{"formula": "amorphous In-Ga-Zn oxide (In:Ga:Zn = 3:1:2)", "case": "H atom (neighbours Zn at 1.70 Å (which has 3 O), In at 1.91 Å (5 O), In at 2.18 Å (5 O); nearest O at 2.41 and 2.47 Å) at interstitial H (charge -1; as H on metal; nearest metals Zn at 1.7 Å, In at 1.9 Å, In at 2.2 Å, In at 2.8 Å and In at 3.2 Å)", "xc": "r2SCAN", "remark": "such values missed their lab check, which had only other elements; a learned potential made the glass; usually not the lowest form at this charge", "²H QCC (C_Q) [MHz]": -0.038, "asymmetry parameter of the nuclear quadrupole interaction": 0.83}
{"formula": "gaseous PtMe(cod)", "case": "name: (1,5-cyclooctadiene)(methyl)platinum", "xc": "binary-encounter-Bethe (BEB) theory on G0W0 levels//ωB97X-D3(BJ)", "remark": "not checked against measurements", "electron-impact total ionization cross section (TICS) at 8 eV [Å²]": 0.322, "electron-impact total ionization cross section (TICS) at 10 eV [Å²]": 1.58, "electron-impact total ionization cross section (TICS) at 12 eV [Å²]": 3.42, "electron-impact total ionization cross section (TICS) at 15 eV [Å²]": 7.50, "electron-impact total ionization cross section (TICS) at 20 eV [Å²]": 14.8, "electron-impact total ionization cross section (TICS) at 30 eV [Å²]": 24.9}
{"formula": "solid BiNi(thd)2(hfac)3", "case": "molecular solid, space group P21/c, 4 f.u. per primitive cell, ordered approximation to the disordered crystal", "xc": "rev-vdW-DF2", "D_calc [g/cm³]": 1.783, "unique-axis cell parameter [angstrom]": 13.444}
{"formula": "monoclinic ZrO2", "sg": "P21/c", "case": "N on O's site next to Si on Zr's site, charge 0, spin 1/2, on the O site with 4 Zr at a mean 2.21 Å, about C1 symmetry, nucleus: O with 1 Si at 1.65 Å and 2 Zr at 2.09 to 2.19 Å, 2.66 Å from the atom with the most spin", "xc": "HSE06", "remark": "this charge is never the stable one", "l = 1 component of the spin population in the atom's PAW sphere [electrons]": 0.016}
{"formula": "metathesis reaction HfHI3 + SiH4 → HfH2I2 + SiH3I in the gas phase", "xc": "r²SCAN-D4//ωB97X-D3(BJ)", "remark": "not checked against measurements; the saddle lies below the separated products", "enthalpy of activation at 298 K (singlet pathway, from separated reactants) [kJ mol⁻¹]": 82.3}
{"formula": "a-In–Ga–Zn–O with cation ratio In:Ga:Zn = 1:1:2", "case": "O atom (bonded to 1 Ga and 2 Zn; 3.90 Å from the defect) at interstitial H (charge -1; as a hydroxyl; nearest metals Zn at 2.4 Å, Zn at 2.5 Å, Zn at 2.5 Å, Ga at 2.5 Å and Zn at 2.9 Å)", "xc": "r2SCAN", "remark": "not checked against measurements; a learned potential made the glass; it may ionize in a larger cell; metals trap two of the electrons, and in HSE06 such forms are almost never as stable as charge +1; without the cell's charged background, about 0.2 eV higher per unit of positive charge; with the core hole its sign may differ", "initial-state contribution to the O 1s binding energy shift from the average over O atoms in the defect-free film [eV]": -0.40, "ΔEB(O 1s, initial state) with respect to the same site in the defect-free cell [eV]": 0.11}
{"formula": "diamond(100)-(2×1), with one H on each dimer atom, after replacing 15.8 H per nm² by Br", "case": "reaction H(surface) + 1/2 Br2(g) → Br(surface) + 1/2 H2(g), cell area 1.01 nm²", "xc": "rev-vdW-DF2//r²SCAN+rVV10", "remark": "r2SCAN+rVV10 missed its lab check on metals; a rebuilt layer, which a real surface needn't reach", "average ΔE of reaction over the coverage range from zero to the present coverage [eV]": 1.57}
{"formula": "F diffusion along the (10-12)[1-210] symmetric tilt grain boundary in hcp Ru", "xc": "RPBE", "remark": "the same calculation in r2SCAN missed its lab check", "excess energy of F on a substitutional site over the most favorable F configuration there [eV]": 0.00, "energy of the F_Ru–v_Ru pair above the most favourable F configuration there [eV]": 0.47, "interstitial fluorine energy relative to the most stable fluorine state there [eV]": 0.46}
{"formula": "aqueous HCl-assisted H2O2 oxidation of the Ge-H bond of GeH2(GeH3)-H, a cluster model for germanium", "case": "one-step oxidation by 1 molar preassociated etchant with 3 added explicit waters", "xc": "LC-ωPBE-D3(BJ)/SMD//B3LYP-D4", "remark": "this method missed its lab check; the change with temperature is unreliable; B3LYP-D4 and ωB97M-V disagree, so the saddle may be misplaced; ωB97M-V's barriers for Ge and SiGe are far above those from measured etch rates", "log₁₀(k_TST/s⁻¹) per bond (80 °C, [preassociated etchant] = 1 M)": -10.5}
{"formula": "amorphous In-Ga-Zn oxide (In:Ga:Zn = 3:2:1)", "case": "In atom (with a share of the trapped electrons; neighbours O at 2.16, 2.21 and 2.48 Å; nearest metal In at 2.97 Å; 3.63 Å from the defect) at an O vacancy holding one H (charge -1; as H on metal; the missing O was bonded to 1 In, 2 Ga and 1 Zn; nearest metals Ga at 1.8 Å, Ga at 2.2 Å, In at 2.5 Å, Ga at 3.0 Å and Zn at 3.2 Å)", "xc": "LAK ΔSCF on r²SCAN geometries", "remark": "not checked against measurements; a learned potential made the glass; it may ionize in a larger cell; metals trap two of the electrons, and in HSE06 such forms are almost never as stable as charge +1; includes a lasting rearrangement of the glass; without the cell's charged background, about 0.2 eV higher per unit of positive charge", "In 3d XPS binding energy shift vs. the mean over In atoms in the defect-free film [eV]": -0.06}
{"formula": "interstitial H near the pseudomorphic In0.5Ga0.5As/InP(001) interface", "case": "d = 3.4 Å from interface 1 into InP, 1 P bond(s) for q = +1, 1 In bond(s) for q = -1", "xc": "HSE06", "remark": "one site in one model", "total spin magnetisation in charge state 0 [Bohr magnetons]": 1, "shortest bond length of the H atom, to P, charge state 0 [angstrom]": 1.451, "IAO partial charge on H (charge state 0) [e]": -0.01, "highest Hirshfeld atomic spin density, on In, q = 0 [Bohr magnetons]": 0.32}
{"formula": "thermal ALD of ScSi on Sc/Si-terminated ScSi(010) (axes c < a < b) from Sc(N(CH3)2)3, then SiH3N(CH3)2", "case": "doses: 10 Pa for 2 s then 100 Pa for 10 s, with 5 s purges", "xc": "a mean-field microkinetic model on optB88-vdW//rev-vdW-DF2 (worse than guessing on published processes)", "remark": "this model missed its lab check; the model has no silicide that is richer in Si; growth from the precursor alone may be false; the model has no sink for the precursor's carbon, so any that stays limits growth; saturation is unsure, as dense layers rebuild the surface; no growth of ScSi, with solid SiC favoured; that may be false, as this functional puts deposition too far uphill", "net Sc deposition per ALD cycle at 100 °C [atoms/nm²]": 0.00}